Calculations on an O atom (bonded to 2 In, 1 Ga and 1 Zn at 1.96 to 2.18 Å) in am-InGaZnO4 (no defects, quench #7) with DFT (r2SCAN) (remark: such values missed their lab check; a learned potential made the glass) yield a C_Q (e²qQ/h) of ¹⁷O of -2.30 MHz and an EFG tensor asymmetry of 0.79.